r²SCAN run on Zr2InN [P63/mmc] finished: modulus of rigidity = 86 GPa, modulus of elasticity = 216 GPa
HSE run on SrNb₂O₄ [Pbcm, no. 57] finished: mean atomic volume = 13.3 Å^3/atom
r2SCAN+rVV10 run on TcTe₇S₄O₂₈ [P1, no. 1] finished: mean atomic volume = 14.2 Å^3/atom
r²SCAN run on RhBO₃ [P-62c, no. 190] finished: modulus of rigidity = 82 GPa, modulus of elasticity = 213 GPa